DFT results

c-elemental silicon, oxygen interstitial defect neighboring substitutional platinum (O_i–Pt_Si), charge +1, spin 1/2, about Cs symmetry, nucleus: Pt with 4 Si at 2.33 to 2.37 Å, part of the defect and with the most spin | HSE06 hybrid DFT (remark: probably depends on the cell's size) | net spin on the atom (in its Voronoi cell) 0.162 electrons | net s spin on the atom (in its PAW sphere) -0.002 electrons | net p spin on the atom (in its PAW sphere) 0.024 electrons | net d spin on the atom (in its PAW sphere) 0.040 electrons
8-formula-unit SrZrO3 perovskite supercell with 6 Ba substituted for Sr, single SQS realization, relaxed to zero stress then held at constant strain, P21/m symmetry, a ≤ b ≤ c in the pseudocubic frame, monodomain state at 0 K | DFT-LDA (remark: the same calculation in r2SCAN+rVV10 missed its lab check) | lowest principal static permittivity 38.4 | middle principal static permittivity 45.7 | highest principal static permittivity 48.2
gas-phase reaction CrO2Me2 → CrO2Me + Me | r²SCAN-D4//PBE0-D3(BJ) | bond dissociation enthalpy at 298 K 239.0 kJ/mol
SiOBr2⁺ → SiBr2⁺ + O (gas phase) | ωB97M-V//ωB97X-D3(BJ) (remark: not checked against measurements) | dissociation energy at 0 K 4.31 eV
bilayer of α-In2Se3 (fourfold side down) on α-In2Se3 (fourfold side up) midway between AcBbA BcCaB and AcBbA CaAbC stacking, ε_xx = ε_yy = +2%, atomic planes listed from the bottom, A/B/C for anions and a/b/c for cations | rev-vdW-DF2 (remark: not checked against measurements; a layer's own planes slip at some shifts, so it may keep its form only by symmetry; sensitive to the choice of valence shells) | energy relative to AcBbA BcCaB stacking 23.51 meV per unit cell | interlayer spacing between the facing atomic planes 3.157 Å
Y-doped wurtzite Ga0.75Sc0.25N with Y on 16.7% of cation sites, zero stress, one Ga28Sc12Y8N48 special quasirandom structure (SQS) | r2SCAN meta-GGA (remark: not checked against measurements) | electromechanical coupling kt² 15.7 %
amorphous Si42C10O64 cell representing H-free SiOC with 9 at.% C, reaction Si-O + H2O → Si-OH + H-O of one molecule with one Si-O bond, one bond chosen as representative, 1.63 Å long, coordination 3 O + 1 C at the attacked Si and 2 Si at the leaving O, angle at that O 139° | r²SCAN on r²SCAN+rVV10 geometries (remark: barely checked against measurements; the glass is a bond-switching model; other bonds change too; probably about 0.2 eV too low, to judge by coupled cluster on molecules; the highest of 3 saddles; includes the molecule's move from another atom, where it may react more easily) | activation barrier (from the molecule's lowest state beside the bond) 1.50 eV
surface reaction MoO(acac)(ads) → Mo(acac)(ads) + O(ads) on Mo(110), acac: acetylacetonate | harmonic transition-state theory on optB88-vdW//rev-vdW-DF2 (remark: the same calculation in rev-vdW-DF2 missed its lab check on barriers; the barrier may be far too high, as the path may not begin at the reactant's lowest pose) | log10 of the forward rate constant in s⁻¹ (200 °C) 1.8 | log10 of the forward rate constant in s⁻¹ (300 °C) 3.7 | log10 of the forward rate constant in s⁻¹ (400 °C) 5.1 | log10 of the backward rate constant in s⁻¹ (300 °C, per site at unit coverages) 5.5